Computed values

A C atom (in C6H18N3Zr; bonded to 3 H and N; one of 6 alike) of the adsorbed product of the step O-H* + Zr(NMe2)4 → O-Zr(NMe2)3* + HNMe2 on SiO<sub>2</sub>(101) (α-cristobalite, single SiOH: 4.9 nm⁻²) (coverage = 0.61/nm2) was studied in HSE06 ΔSCF on r²SCAN+rVV10 geometries (remark: its lab check passed, but had no case like this; the product may have lower forms), where its C 1s core-electron binding energy (CEBE) from the adsorbate-free substrate's vacuum level on a scale anchored to one measured line equals 290.70 eV.

Within LAK on r²SCAN geometries, an O atom (bonded to 2 In, 1 Ga and 1 Zn; 3.44 Å from the defect) at interstitial H (charge -1; as a hydroxyl; nearest metals Ga at 2.4 Å, In at 2.6 Å, In at 2.6 Å, Zn at 3.0 Å and Ga at 3.2 Å) in amorphous InGaZnO<sub>4</sub> generated with a cooling rate of 270 K/ps (remark: such values missed their lab check; a learned potential made the glass; it may ionize in a larger cell; metals trap two of the electrons, and in HSE06 such forms are almost never as stable as charge +1; includes a lasting rearrangement of the glass) is found to have a ¹⁷O quadrupolar coupling constant C_Q of 2.90 MHz.